Calculated properties

| Crystal | System | Functional | Remark | Result |
|---|---|---|---|---|
| amorphous Al2O3 with 7.2 OH per nm² | surface Al atom (bonded to 5 O, and to N of the adsorbate; 1.9 Å below the adsorbate-free surface's top heavy atom) beside intact adsorbed imidazole, coverage 0.90 per nm² | HSE06 ΔSCF on r2SCAN+rVV10 geometries | one small patch, and a learned potential made the glass; the surface is metastable, as it has a lower form | core-level Al 2p3/2 binding-energy shift (relative to the substrate's own line) 0.47 eV |
| clean RuAl(110) | surface Al atom (bonded to 6 Ru and 2 Al, and to Mo of the adsorbate; 0.3 Å below the adsorbate-free surface's top heavy atom) beside intact adsorbed MoCl5, coverage = 1.00/nm2 | r2SCAN ΔSCF on r2SCAN+rVV10 geometries | its lab check passed, but had no case like this; at best metastable, as a reacted form is lower | core-level Al 2p3/2 binding-energy shift (relative to the substrate's own line) -0.20 eV; initial-state part of the Al 2p3/2 shift (relative to the substrate's own line) -0.07 eV; final-state (screening) part of the Al 2p3/2 shift (relative to the substrate's own line) -0.13 eV |